Calculated properties

* SrWO4 in P4/nbm, Nb on W's site, in the growth that favours it most: r2SCAN with HSE06 band edges formation energy with the Fermi level at midgap 0.71 eV